## RaMgS2 (space group Pmmn)
r2SCAN+rVV10 results
average Bader volume of Ra: 31.1 Å3
average Bader volume of Mg: 5.9 Å3
average Bader volume of S: 34.3 Å3

## Pd2YZn2 (space group P21/m)
r²SCAN results
average Bader volume of Y: 15.2 Å3
average Bader volume of Pd: 21.3 Å3
average Bader volume of Zn: 15.4 Å3

## α-(UO2)2(C2O4)(OH)2·2H2O
r2SCAN+rVV10 results
average Bader volume of U: 14.6 Å3
average Bader volume of H: 1.7 Å3
average Bader volume of C: 4.1 Å3
average Bader volume of O: 16.6 Å3

## AuRh3Zn4 (space group Pmmm)
r²SCAN results
average Bader volume of Rh: 16.5 Å3
average Bader volume of Au: 18.3 Å3
average Bader volume of Zn: 10.6 Å3

## AgCs2F6Pd (space group Fm-3m)
r²SCAN results
average Bader volume of Cs: 30.7 Å3
average Bader volume of Ag: 16.7 Å3
average Bader volume of Pd: 12.6 Å3
average Bader volume of F: 13.6 Å3

## Ca2Ge4Pd3Pt (space group P-4m2)
r²SCAN results
average Bader volume of Ca: 13.8 Å3
average Bader volume of Pd: 21.3 Å3
average Bader volume of Pt: 23.5 Å3
average Bader volume of Ge: 18.1 Å3

## Sr2Bi2S5 (space group P-3m1)
r2SCAN+rVV10 results
average Bader volume of Sr: 18.4 Å3
average Bader volume of Bi: 23.1 Å3
average Bader volume of S: 31.4 Å3

## Cl5Cs2In2 (space group Imma)
r2SCAN+rVV10 results
average Bader volume of Cs: 40.8 Å3
average Bader volume of In: 28.5 Å3
average Bader volume of Cl: 33.3 Å3

## Rb3ZnB5O10 (space group P21/c)
r²SCAN results
average Bader volume of Rb: 26.7 Å3
average Bader volume of Zn: 10.9 Å3
average Bader volume of B: 1.6 Å3
average Bader volume of O: 17.3 Å3

## Sr2Pd6BP (space group R-3m)
r²SCAN results
average Bader volume of Sr: 17.7 Å3
average Bader volume of Pd: 19.9 Å3
average Bader volume of B: 7.0 Å3
average Bader volume of P: 17.5 Å3

## V2W4Al3C3 (space group C2/c)
r²SCAN results
average Bader volume of V: 9.8 Å3
average Bader volume of W: 17.4 Å3
average Bader volume of Al: 11.9 Å3
average Bader volume of C: 9.3 Å3

## Sc2Rh3Ir3B4 (space group P2/m)
r²SCAN results
average Bader volume of Sc: 11.4 Å3
average Bader volume of Rh: 16.0 Å3
average Bader volume of Ir: 18.0 Å3
average Bader volume of B: 6.8 Å3